First-principles data

Formula  Symmetry  Functional  Remark  Energy of mixing from SrTiO3 and SrHfO3 in the I4/mcm structure [meV/atom]
Sr2HfTiO6  I4/m  DFT-PBE  doubtful: the cell and its end members may not have kept one structure  9.051